First-principles data

Calculations on AgBi2InS5 (Cmc21) with r2SCAN shifted to the HSE06 gap + spin-orbit coupling yield a refractive index n along [100] at λ = 589 nm of 3.74, a refractive index n along [010] at λ = 589 nm of 3.71 and a nc(589 nm) of 3.54.

With DFT-r2SCAN, we obtain for Pr₁₄C₁₄Cl₉ (Pc, monoclinic) an average volume of praseodymium atoms by Bader partitioning of 21.0 Å^3, an average volume of carbon atoms by Bader partitioning of 15.4 Å^3 and an average volume of chlorine atoms by Bader partitioning of 28.5 Å^3.

Calculations on C₁₂H₁₂Cl₃N₂Sb (P1̄, triclinic) with r2SCAN+rVV10 shifted to the HSE06 gap yield a direct optical absorption onset E_onset at 1 μm⁻¹ of 3.93 eV, a calculated absorption onset energy minus bandgap of 0.25 eV, a direct optical absorption onset E_onset at 10 μm⁻¹ of 4.87 eV, a direct contribution to the absorption coefficient at 589 nm of 0.00 per μm and an ideal solar conversion efficiency of a 0.5 micron thick PV cell without phonon-assisted absorption of 0.3 %.

Calculations on Y₂HgO₄ (C2/m, monoclinic) with DFT-HSE06 yield a calculated direct band gap of 3.82 eV, a calculated energy gap including spin-orbit interaction of 3.73 eV and a calculated minimum vertical band gap in the presence of SOC of 3.85 eV.

Calculations on Sc₁₂Co₆Ag (Im3̄, cubic) with DFT-r2SCAN yield an average volume per atom of 18.9 A^3/atom.

With DFT-r2SCAN, we obtain for Y₂Pd₄AlSn (P3̄m1, trigonal) a wavelength at the reflectance minimum of 510 nm and a reflectivity at the dip of 29 %.

Calculations on Mn2N (C2/m) with DFT-r2SCAN yield an imaginary dielectric function ε2 (interband only) at 3 eV of 11 and an imaginary dielectric function ε2 (interband only) at 5 eV of 10.

Calculations on CsTlHgSe₂ (P2/c, monoclinic) with r2SCAN+rVV10 yield an average volume per atom of 33.8 A^3/atom.

With DFT-r2SCAN, we obtain for Zr₂Pt₂SnGe (Pm, monoclinic) a bulk modulus K of 151 GPa.

With r2SCAN+rVV10, we obtain for La2In5Bi5 (C2/m) a per-atom electron population of the occupied In(5p) states of 1.7, a per-atom electron population of the occupied Bi(6s) states of 1.7, a centre of gravity of the occupied Bi 6s states with respect to the Fermi energy of -10.72 eV, a per-atom electron population of the occupied Bi(6p) states of 3.2 and a centre of gravity of the occupied Bi 6p states with respect to the Fermi energy of -2.45 eV.

With DFT-HSE06, we obtain for CaSeO3 (P21) a calculated direct band gap of 5.67 eV and a calculated energy gap including spin-orbit interaction of 5.52 eV.

Calculations on SrTiTeO6 (P312) with DFT-r2SCAN yield a per-atom electron population of the occupied Ti(3d) states of 1.9, a Ti 3d-band center vs. VBM (occupied states) of -2.55 eV, a per-atom electron population of the occupied Te(5s) states of 0.7, a Te 5s-band center vs. VBM (occupied states) of -8.50 eV, a per-atom electron population of the occupied Te(5p) states of 1.2 and a Te 5p-band center vs. VBM (occupied states) of -4.75 eV.

With DFT-r2SCAN, we obtain for K₂ZnGeO₄ (Pca2₁, orthorhombic) a per-atom electron population of the occupied Ge(4p) states of 1.0, a Ge 4p-band center vs. VBM (occupied states) of -3.36 eV, a per-atom electron population of the occupied O(2p) states of 5.2 and an O 2p-band center vs. VBM (occupied states) of -1.75 eV.

Calculations on Rh₅Ga₄Al (P4/mmm, tetragonal) with DFT-r2SCAN yield a formation energy of -0.81 eV atom⁻¹.

Calculations on Ag2Co2NpS6 (C2/m) with DFT-r2SCAN yield an electron effective mass in a direction tilted 17 degrees from the perpendicular to the ab plane of 1.1 m₀, a me* along b of 1.6 m₀ and an electron effective mass me* at 17° from a of 2.8 m₀.

With DFT-r2SCAN, we obtain for Cu₁₂GaAl₃ (P4/mmm, tetragonal) a g(EF) of 0.29 per eV per atom.

Calculations on Cs₂LiCmAt₆ (Fm3̄m, cubic) with r2SCAN+rVV10 yield a net magnetic moment of 0.00 μB per formula unit.

With DFT-r2SCAN, we obtain for BaCo₂Ga₃Al₆ (P6/mmm, hexagonal) a per-atom electron population of the occupied Ba(5p) states of 5.9, a centre of gravity of the occupied Ba 5p states with respect to the Fermi energy of -13.90 eV, a per-atom electron population of the occupied Co(3d) states of 8.1, a centre of gravity of the occupied Co 3d states with respect to the Fermi energy of -2.07 eV, a per-atom electron population of the occupied Ga(4s) states of 1.1 and a centre of gravity of the occupied Ga 4s states with respect to the Fermi energy of -6.93 eV.

With DFT-r2SCAN, we obtain for Sr2Zn4Ge3Si (P-4m2) an average volume of strontium atoms by Bader partitioning of 18.7 Å^3, an average volume of zinc atoms by Bader partitioning of 16.5 Å^3, an average volume of germanium atoms by Bader partitioning of 24.4 Å^3 and an average volume of silicon atoms by Bader partitioning of 22.4 Å^3.

With r2SCAN+rVV10, we obtain for AgICl₂ (C2/m, monoclinic) an energy above the convex hull of 31 meV atom⁻¹, an atomisation energy per atom of 2.25 eV atom⁻¹, a volumetric mass density of 4.68 g/cc and a formation energy with SOC of -0.447 eV atom⁻¹.

Calculations on CsRb₃Cr₂O₈ (P3̄m1, trigonal) with DFT-HSE06 yield a calculated direct band gap of 4.63 eV and a calculated energy gap including spin-orbit interaction of 4.51 eV.

Calculations on WMn₂Ni₉ (P4/mmm, tetragonal) with DFT-r2SCAN yield a Mn spin moment magnitude (with SOC) of 3.67 μB.

With r2SCAN+U, we obtain for CaMn7O12 (Im-3) a free-carrier plasma energy without interband screening of 2.84 eV, an energy of the lowest plasmon mode of 9.94 eV, an opaque-surface solar absorptance α_sol of 71 %, a daylight transmittance of a 10 nm film of 76 % and an average interband ε₂ between 800 and 2500 nm of 6.5.

With DFT-r2SCAN, we obtain for Mg₅Rh₆Ga (Immm, orthorhombic) an imaginary dielectric function ε2 (interband only) at 0.5 eV of 54, an imaginary dielectric function ε2 (interband only) at 0.75 eV of 23, an imaginary dielectric function ε2 (interband only) at 1 eV of 14, an imaginary dielectric function ε2 (interband only) at 1.25 eV of 9.1, an imaginary dielectric function ε2 (interband only) at 1.5 eV of 10 and an imaginary dielectric function ε2 (interband only) at 2 eV of 13.